With r2SCAN meta-GGA, we obtain for a (001)-oriented surface of TiAu₄ intermetallic (space group #87) (film 7.9 angstroms in thickness) a density of states within about 0.2 eV of the Fermi level of 0.575 states/eV per atom.
Calculations on CSi₃(112̄0) surface (space group #160) (film 10.2 angstroms in thickness) with DFT (PBEsol) yield a density of states within about 0.2 eV of the Fermi level of 0.308 states/eV per atom.
With r2SCAN meta-GGA, we obtain for ordered Mo₀.₇₅W₀.₂₅Si₂(010) surface (space group #71) (film 3.9 angstroms in thickness) a density of states within about 0.2 eV of the Fermi level of 1.069 states/eV per atom.
With DFT (PBE), we obtain for tantalum niobium carbide (TaNb₂C₃) (space group #71) a density of states within about 0.2 eV of the Fermi level of 0.339 states/eV per atom.
Calculations on fcc Cu with PBE+D3 yield a density of states within about 0.2 eV of the Fermi level of 0.294 states/eV per atom and a mean Fermi velocity of 11.06 10⁵ m/s.
Calculations on WMo2 (space group I4/mmm) with optB88-vdW yield a density of states within about 0.2 eV of the Fermi level of 0.572 states/eV per atom and a mean Fermi velocity of 7.084 10⁵ m/s.
With DFT-LDA, we obtain for the (111) surface of Al (space group Fm-3m) (20.9 Å film) a density of states within about 0.2 eV of the Fermi level of 0.364 states/eV per atom.
With r²SCAN+D3(BJ), we obtain for SnSi₂CGe₂(010) surface (space group #8) (film 5.5 angstroms in thickness) a density of states within about 0.2 eV of the Fermi level of 0.303 states/eV per atom.
With LDA (VWN), we obtain for the (010) surface of Au2AgSn (space group Cmcm) (10.2 Å film) (remark: doubtful) a density of states within about 0.2 eV of the Fermi level of 0.383 states/eV per atom.
With DFT (PBEsol), we obtain for the (110) surface of WGeSi (space group I4mm) (11.5 Å film) (remark: doubtful) a density of states within about 0.2 eV of the Fermi level of 0.589 states/eV per atom.
With r2SCAN meta-GGA, we obtain for strontium calcium nitride (SrCaN) (space group #10) a density of states within about 0.2 eV of the Fermi level of 0.281 states/eV per atom.
With DFT (PBE), we obtain for a (100) slab of PdAg₃ intermetallic (t ≈ 10 Å, outermost Pd atoms replaced with Cd) a density of states within about 0.2 eV of the Fermi level of 0.349 states/eV per atom.
Calculations on C16 CuAl₂(101) surface (film 5.6 angstroms in thickness) with DFT (PBE) yield a density of states within about 0.2 eV of the Fermi level of 0.318 states/eV per atom.
Calculations on a (001)-oriented surface of ThPd intermetallic (space group #62) (film 8.7 angstroms in thickness) with r²SCAN+SOC (remark: doubtful) yield a density of states within about 0.2 eV of the Fermi level of 1.042 states/eV per atom.
Calculations on a (110)-oriented surface of Hf₂RuNi intermetallic (space group #123) (film 6.8 angstroms in thickness) with DFT (PBEsol) yield a density of states within about 0.2 eV of the Fermi level of 0.755 states/eV per atom.
Calculations on the (100) surface of WMo5 (space group C2/m) (15.4 Å film) with DFT (PBEsol) yield a density of states within about 0.2 eV of the Fermi level of 0.662 states/eV per atom.